Calculations on wurtz-stannite Cu2HgSiS4 with r2SCAN meta-GGA (remark: signs depend on the cell's orientation) yield an electrooptic constant r33 of 3.33 pm/V, an electrooptic constant r51 of -3.03 pm/V, an electrooptic constant r13 of -2.28 pm/V, an electrooptic constant r23 of -1.60 pm/V and an electrooptic constant r42 of -1.30 pm/V.
With r2SCAN meta-GGA, we obtain for ordered Na0.25Li0.75NH2 in I-4 (remark: signs depend on the cell's orientation) an electrooptic constant r41 of 0.59 pm/V, an electrooptic constant r51 of 0.49 pm/V, an electrooptic constant r13 of 0.27 pm/V and an electrooptic constant r63 of -0.10 pm/V.
With r²SCAN and r²SCAN+rVV10, we obtain for Sr2MgSbAs in Cmc21 (remark: signs depend on the cell's orientation) an electrooptic constant r33 of -1.64 pm/V, an electrooptic constant r42 of 0.75 pm/V, an electrooptic constant r23 of 0.71 pm/V, an electrooptic constant r51 of -0.27 pm/V and an electrooptic constant r13 of -0.05 pm/V.
Calculations on K2Zn2Si8O19 in C2 with r2SCAN meta-GGA (remark: signs depend on the cell's orientation) yield an electrooptic constant r63 of -0.01 pm/V and an electrooptic constant r41 of 0.00 pm/V.
With r2SCAN meta-GGA, we obtain for SrPdTeO6 in P312 (remark: signs depend on the cell's orientation) an electrooptic constant r22 of -1.22 pm/V and an electrooptic constant r41 of -0.09 pm/V.
Calculations on Ca2Sn3O8 in P63mc with r2SCAN meta-GGA (remark: signs depend on the cell's orientation) yield an electrooptic constant r33 of 2.38 pm/V, an electrooptic constant r13 of -0.28 pm/V and an electrooptic constant r51 of -0.22 pm/V.
With r2SCAN meta-GGA, we obtain for Ca2SnGeN4 in Pmn21 (remark: signs depend on the cell's orientation) an electrooptic constant r51 of 0.78 pm/V, an electrooptic constant r33 of -0.69 pm/V, an electrooptic constant r23 of -0.63 pm/V, an electrooptic constant r42 of -0.25 pm/V and an electrooptic constant r13 of 0.24 pm/V.
With r2SCAN meta-GGA, we obtain for SrAlSi5O2N7 in P1 (remark: signs depend on the cell's orientation) an electrooptic constant r63 of 0.83 pm/V, an electrooptic constant r31 of 0.69 pm/V, an electrooptic constant r32 of -0.62 pm/V, an electrooptic constant r61 of -0.61 pm/V, an electrooptic constant r52 of 0.43 pm/V and an electrooptic constant r42 of 0.42 pm/V.